DFT results

Formula, Symmetry, Functional, ρ_calc [g cm⁻³], Mean nearest-neighbor separation [Å], a-axis lattice constant [Å], b [Å], Unit-cell parameter c [Å], Conventional unit-cell parameter β [°], lab value
TiZrO4, P21/c, GGA-PBE, 4.768, 1.984, 5.663, 4.788, 5.677, 113.2, "TiZrO4 (orthorhombic, Pbcn): density 5.15 g/cm³ (theoretical density from unit cell)"